Computed values

compound & system & theory & remark & result \\
\hline
the reaction Rh(C2H4)2(Cp)* → Rh(cyclo[CCHCHCHCH])(C2H4)2* + H* on Rh(211) precovered with 7.3 CO per nm² & 1.78 nm² cell & rev-vdW-DF2 & this method missed its lab check on clean surfaces' barriers; an adsorbate's ring lies on the surface, and has nearly left its metal; an adsorbed state may be short-lived & activation barrier from the adsorbed reactant 0.44 eV \\
the reaction HCOOH* → HCO* + OH* on Mo(321) precovered with 9.0 CO per nm² & 1.11 nm² cell & r2SCAN+rVV10//rev-vdW-DF2 & the same calculation in rev-vdW-DF2 missed its lab check on clean surfaces' barriers; the surface itself rearranges; the layer has a lower arrangement that the search missed; the barrier may be too high, as the path starts above the reactants' lowest state; the layer rearranges into a higher form than its reference, and a lower one may exist; the search may have missed a lower arrangement of the layer & activation barrier from the adsorbed reactant 0.41 eV \\
the reaction HCOOH* → HCO* + OH* on Ir(111) precovered with 1.9 acac per nm² & 1.61 nm² cell, acac: acetylacetonate & RPBE//rev-vdW-DF2 & - & activation barrier from the adsorbed reactant 0.54 eV; reverse activation barrier from the separately adsorbed products 0.38 eV \\
Ru(acac)2(CO)$_2$* → Ru(CH$_3$C(O)CHC(CH$_2$)O)(acac)(CO)$_2$* + H* step on ruthenium (10$\bar{1}$5) bearing 10.6 adsorbed B atoms per nm² & 1.69 nm² cell, acac: acetylacetonate & rev-vdW-DF2 & this method missed its lab check on clean surfaces' barriers; the surface itself rearranges; the search may have missed a lower arrangement of the layer & activation barrier from the adsorbed reactant 0.44 eV \\